DFT results

spinel Sn3N4 [Fd-3m], at 6 GPa / GGA-PBEsol / volume per atom: 12.7 Å3/atom